Calculations on trigonal SnGeSi (P3m1) with r²SCAN yield a density of states within about 0.2 eV of the Fermi energy of 0.022 states/eV per atom.
Calculations on rhombohedral Ga$_4$Al$_3$PAs$_6$ (R3m) with rSCAN yield a computed direct gap E$_g$,dir of 1.317 eV.
Calculations on tetragonal ordered KAl$_{0.5}$In$_{0.5}$Te$_2$ (I-42m) with BEEF-vdW (remark: without LO-TO splitting) yield an ω$_{max}$(Γ) of 288 1/cm.
Calculations on monoclinic AgLiMgO$_2$ (C2/m) (cell parameters taken from KLiMgO$_2$) with HSE06 yield a computed electronic band gap of 1.19 eV.
With HISS, we obtain for orthorhombic Ti$_4$N (Cmmm) a computed electronic band gap of 0.00 eV.
With HSE06, we obtain for cubic dicalcium silicide (+4.5% axial strain in the [001] direction) a computed direct gap E$_g$,dir of 0.937 eV. Experimentally, unstrained Ca2Si (Pnma) has a band gap of 0.9 eV (298 K).
With LDA, we obtain for BaCrF6 (R-3m) (at 4 GPa) a density of states within about 0.2 eV of the Fermi energy of 0.860 states/eV per atom, a spin polarisation near the Fermi level of 100 % and a highest spin moment of any atom of 1.767 μB.
Calculations on In3Al2N2P3 (R3m) with r²SCAN yield a unit-cell parameter a of 3.791 angstrom, a cell length c of 46.48 angstrom, a mass density of 4.473 g/cm^3 and an average nearest-neighbor distance ⟨d$_{NN}$⟩ of 2.215 angstrom.
With PET-OMat-S (machine-learned potential), we obtain for La2GaSi2Ge (P-6m2) a second-order elastic constant C$_{44}$ of 52.55 GPa, a polycrystalline Poisson's ratio ν (Hill average) of 0.285, an aggregate compressional wave velocity V$_P$ of 4.290 km/s, a transverse elastic wave velocity in the polycrystal of 2.354 km/s and a θ$_D$ from elastic constants of 275.9 K.
With r²SCAN, we obtain for trigonal Mg$_2$Cd$_4$S$_3$Se$_3$ (P3m1) (P = 4.5 GPa) (remark: without LO-TO splitting) an ω$_{max}$(Γ) of 400 1/cm.
With PBEsol, we obtain for tetragonal ordered Hf$_{0.5}$Zr$_{0.5}$TaSi (I4mm) (remark: without LO-TO splitting) an ω$_{max}$(Γ) of 363 1/cm.
With HSE06, we obtain for rhombohedral ordered In$_{0.75}$Ga$_{0.25}$P$_{0.25}$Sb$_{0.75}$ (R3m) (P = 1 GPa) a density of states within about 0.2 eV of the Fermi energy of 0.021 states/eV per atom.
With r²SCAN, we obtain for Cd7Sn3 (C2/m) a formation energy of 0.10 eV per atom.
Calculations on cubic ordered ScAuSn$_{0.75}$Ge$_{0.25}$ (P-43m) with r²SCAN yield a Γ-point frequency of the computational cell's topmost phonon branch of 242.0 1/cm and a ΔH$_{mix}$ relative to ScAuSn (F-43m) and ScAuGe (F-43m) of 10.41 meV per atom.
With HSE06, we obtain for tetragonal Cs$_2$InCl$_5$ (I4mm) (remark: doubtful) a m$_h$* (harmonic average over directions) of 2.285 m_0.
With PBEsol, we obtain for orthorhombic TaVSn (Imma) a θ$_D$ from elastic constants of 327.8 K.